{"compound": "rhombohedral InAg", "space_group": "R-3m", "method": "PBE+D3", "remark": "doubtful: it includes the strain energy of another functional's geometry", "E − E(P4mm) [meV per atom]": -29.39}
{"compound": "orthorhombic barium metatitanate", "space_group": "Amm2", "method": "GGA-PBE", "E − E(P4mm) [meV per atom]": -2.08}
{"compound": "cubic perovskite lead(II) titanate", "system": "optimization started from an orthorhombic Pmmm cell", "method": "SCAN", "E − E(P4mm) [meV per atom]": 28.65}
{"compound": "tetragonal ordered InAs0.5Sb0.5", "space_group": "P4mm", "system": "initial symmetry Pmm2", "method": "GGA-PBE", "E − E(P4mm) [meV per atom]": 0.00}
{"compound": "L10 FeNi", "space_group": "P4/mmm", "method": "MS2", "remark": "doubtful: it includes the strain energy of another functional's geometry", "E − E(P4mm) [meV per atom]": -46.44}
{"compound": "rhombohedral perovskite potassium metaniobate", "method": "GGA-PBEsol", "E − E(P4mm) [meV per atom]": -1.41}
{"compound": "cubic perovskite lead(II) zirconate", "system": "relaxed from Pm-3m", "method": "GGA-PBE", "remark": "doubtful: it includes the strain energy of another functional's geometry", "E − E(P4mm) [meV per atom]": 37.32}
{"compound": "monoclinic copper antimony diselenide", "space_group": "P2_1/m", "method": "PBE+D3(BJ)", "E − E(P4mm) [meV per atom]": -118.4}
{"compound": "Ba2ZrTiO6", "space_group": "P4mm", "system": "started as Cm", "method": "PET-OMAD-S (machine-learned potential)", "E − E(P4mm) [meV per atom]": 0.00}
{"compound": "cubic strontium titanium trioxide", "system": "relaxed from Pm-3m", "method": "HSE06 hybrid DFT", "remark": "doubtful: it includes the strain energy of another functional's geometry", "E − E(P4mm) [meV per atom]": 0.03}
{"compound": "orthorhombic Nb2PbCaO6", "space_group": "Amm2", "method": "SCAN", "remark": "doubtful: it includes the strain energy of another functional's geometry", "E − E(P4mm) [meV per atom]": -22.80}
{"compound": "orthorhombic copper indium oxide", "space_group": "Pna2_1", "method": "PBE+U", "remark": "doubtful: it includes the strain energy of another functional's geometry", "E − E(P4mm) [meV per atom]": -167.0}
{"compound": "cubic CaTiO3", "space_group": "Pm-3m", "method": "GGA-PBEsol", "E − E(P4mm) [meV per atom]": 14.76}
{"compound": "tetragonal TiSnPb2O6", "space_group": "P4mm", "system": "input geometry with Cm symmetry", "method": "r2SCAN meta-GGA", "E − E(P4mm) [meV per atom]": 0.00}
{"compound": "rhombohedral bismuth scandium oxide", "space_group": "R3m", "method": "GGA-PBEsol", "E − E(P4mm) [meV per atom]": -43.16}
{"compound": "WTeO6", "space_group": "R-3", "method": "GGA-PBEsol", "E − E(P4mm) [meV per atom]": -41.02}
{"compound": "AgBiO2", "space_group": "R-3m", "method": "GGA-PBEsol", "E − E(P4mm) [meV per atom]": -140.5}